Calculations on substitutional As on the Zr site in monoclinic ZrO2 in P21/c (total spin moment of 1 μB in the 0 charge state and 0 μB in the -1 charge state) with DFT (r2SCAN) (remark: one charge is never the lowest (negative U)) yield a mass-weighted atomic displacement between the relaxed 0 and -1 charge states of 2.05 amu^½ Å and a largest single-atom relaxation between charge states 0 and -1 of 0.24 Å.
Calculations on substitutional C on the O site in ferroelectric orthorhombic HfO2 (at the O site with 3 Hf neighbors (average distance 2.10 Å), spin moment 1 μB in the +1 charge state and 0 μB in the 0 charge state, with the +1 charge state in a metastable structure) with DD-r²SCAN yield a mass-weighted atomic displacement between the relaxed +1 and 0 charge states of 3.04 amu^½ Å and a largest single-atom relaxation between charge states +1 and 0 of 0.14 Å.
Calculations on substitutional Se on the O site in beta-Ga2O3 in C2/m (4-coordinate O site, mean O–Ga bond length 2.01 Å, spin-only moments 0 μB (charge +6) and 1 μB (charge +5)) with HISS (remark: it has rearranged away from the named sites; one charge is never the lowest (negative U); an unsure charge correction) yield a mass-weighted atomic displacement between the relaxed +6 and +5 charge states of 3.90 amu^½ Å and a largest single-atom relaxation between charge states +6 and +5 of 0.34 Å.
Calculations on N-on-O substitutional defect near the amorphous Al2O3/amorphous InGaZn4O7 heterointerface (layer: amorphous Al2O3, distance from interface 1: 2.3 Å, bonded atoms: 4 Al) with hybrid DFT (HSE06) (remark: one site in one model; includes a wider rearrangement of the stack; not converged with the cell's size; this method missed its lab check; includes rebonding) yield a ΔQ between the relaxed geometries of charge states +4 and 0 of 25.2 amu^½ Å.
With HISS, we obtain for substitutional Co on the Mg site in rock-salt MgO (net spin moment: 2 μB for charge +1, 3 μB for charge 0, metastable defect configuration for charge +1) (remark: a lower electronic state was found) a mass-weighted atomic displacement between the relaxed +1 and 0 charge states of 1.64 amu^½ Å and a largest single-atom relaxation between charge states +1 and 0 of 0.18 Å.
Calculations on interstitial Ta in alpha-Al2O3 in R-3c (net spin 1 μB at charge +2 and 2 μB at charge +1) with hybrid DFT (HSE06) (remark: one charge is never the lowest (negative U)) yield a mass-weighted atomic displacement between the relaxed +2 and +1 charge states of 0.94 amu^½ Å and a largest single-atom relaxation between charge states +2 and +1 of 0.08 Å.
With HISS, we obtain for Hf on Al's site next to a vacancy of N in wurtzite AlN in P63mc (net spin 1 μB at charge -1 and 0 μB at charge -2) a mass-weighted atomic displacement between the relaxed -1 and -2 charge states of 1.24 amu^½ Å and a largest single-atom relaxation between charge states -1 and -2 of 0.10 Å.
With hybrid DFT (HSE06), we obtain for interstitial H near the interface of pseudomorphic Ge on Si(001) (7.3 Å into the Ge from interface 1, bonded to 2 Ge at charge +1, bonded to 1 Ge at charge -1) (remark: one site in one model; this method missed its lab check; includes rebonding) a ΔQ between the relaxed geometries of charge states +1 and -1 of 9.0 amu^½ Å.
With DD-r²SCAN, we obtain for substitutional Co on the Zn site in zinc-blende ZnS (total spin moment of 3 μB in the 0 charge state and 2 μB in the -1 charge state) a mass-weighted atomic displacement between the relaxed 0 and -1 charge states of 2.05 amu^½ Å and a largest single-atom relaxation between charge states 0 and -1 of 0.15 Å.
With DFT (r2SCAN), we obtain for the Cd–Cd complex (Cd_Ga–Cd_Ga) in hexagonal GaN (total spin moment of 3 μB in the +1 charge state and 2 μB in the 0 charge state) (remark: the spin is unsure; one charge would lose its carrier to a band) a mass-weighted atomic displacement between the relaxed +1 and 0 charge states of 0.57 amu^½ Å and a largest single-atom relaxation between charge states +1 and 0 of 0.03 Å.
Calculations on the H–W complex (H_i–W_Hf) in HfZrO4 in Pc (net spin moment: 1 μB for charge -2, 0 μB for charge -3, metastable defect configuration for charge -2) with DD-r²SCAN yield a mass-weighted atomic displacement between the relaxed -2 and -3 charge states of 2.94 amu^½ Å and a largest single-atom relaxation between charge states -2 and -3 of 0.33 Å.
Calculations on B on C's site next to a vacancy of Si in 4H-SiC in P63mc (on the hexagonal site of Si and the quasi-cubic site of C, net spin 2 μB at charge -1 and 1 μB at charge -2) with hybrid DFT (HSE06) (remark: the same atoms are lower as another defect) yield a mass-weighted atomic displacement between the relaxed -1 and -2 charge states of 0.81 amu^½ Å and a largest single-atom relaxation between charge states -1 and -2 of 0.06 Å.
With hybrid DFT (HSE06), we obtain for Ni on Ga's site in zinc-blende GaP in F-43m (net spin 2 μB at charge -1 and 1 μB at charge -2) a mass-weighted atomic displacement between the relaxed -1 and -2 charge states of 1.91 amu^½ Å and a largest single-atom relaxation between charge states -1 and -2 of 0.12 Å.
With hybrid DFT (HSE06), we obtain for the vacancy–Al complex (V_Ga–Al_Ga) in InGaZnO4 in P2/m (ordered cations, spin moment of 0 μB in the -1 charge state and 1 μB in the -2 charge state, with the -1 state in a metastable geometry) (remark: one charge is never the lowest (negative U); a lower electronic state was found) a mass-weighted atomic displacement between the relaxed -1 and -2 charge states of 1.68 amu^½ Å and a largest single-atom relaxation between charge states -1 and -2 of 0.10 Å.
With HISS, we obtain for the H–S complex (H_i–S_As) in zinc-blende GaAs in F-43m (net spin moment: 0 μB for charge +2, 1 μB for charge +1, metastable defect configuration for charge +1) (remark: one charge is never the lowest (negative U); the pair isn't bound at some charges) a mass-weighted atomic displacement between the relaxed +2 and +1 charge states of 2.98 amu^½ Å and a largest single-atom relaxation between charge states +2 and +1 of 0.22 Å.
Calculations on the Zr–S complex (Zr_Si–S_O) in alpha-quartz SiO2 in P3221 (net spin moment: 0 μB for charge +2, 1 μB for charge +1, metastable defect configuration for charge +2) with DD-r²SCAN (remark: it has rearranged away from the named sites) yield a mass-weighted atomic displacement between the relaxed +2 and +1 charge states of 7.97 amu^½ Å and a largest single-atom relaxation between charge states +2 and +1 of 0.73 Å.
Calculations on the C–N complex (C_i–N_Si) in diamond cubic Si (total spin moment of 1 μB in the 0 charge state and 0 μB in the -1 charge state) with DFT (r2SCAN) yield a mass-weighted atomic displacement between the relaxed 0 and -1 charge states of 1.16 amu^½ Å and a largest single-atom relaxation between charge states 0 and -1 of 0.16 Å.
Calculations on a missing Al atom in zinc-blende AlAs in F-43m (total spin moment of 2 μB in the -1 charge state and 1 μB in the -2 charge state) with DD-r²SCAN (remark: the spin is unsure) yield a mass-weighted atomic displacement between the relaxed -1 and -2 charge states of 3.43 amu^½ Å and a largest single-atom relaxation between charge states -1 and -2 of 0.31 Å.
Calculations on substitutional N on the O site in rutile SnO2 (total spin moment of 0 μB in the +5 charge state and 1 μB in the +4 charge state) with hybrid DFT (HSE06) (remark: it has rearranged away from the named sites; the same atoms are lower as another defect; an unsure charge correction) yield a mass-weighted atomic displacement between the relaxed +5 and +4 charge states of 4.07 amu^½ Å and a largest single-atom relaxation between charge states +5 and +4 of 0.24 Å.
With HISS, we obtain for Ni on Ti's site in anatase TiO2 in I41/amd (net spin 1 μB at charge +1 and 0 μB at charge 0) (remark: the same atoms are lower as another defect) a mass-weighted atomic displacement between the relaxed +1 and 0 charge states of 2.63 amu^½ Å and a largest single-atom relaxation between charge states +1 and 0 of 0.29 Å.
Calculations on substitutional W on the Ge site in rutile GeO2 in P42/mnm (total spin moment of 1 μB in the +1 charge state and 2 μB in the 0 charge state) with DFT (r2SCAN) (remark: one charge would lose its carrier to a band) yield a mass-weighted atomic displacement between the relaxed +1 and 0 charge states of 0.81 amu^½ Å and a largest single-atom relaxation between charge states +1 and 0 of 0.05 Å.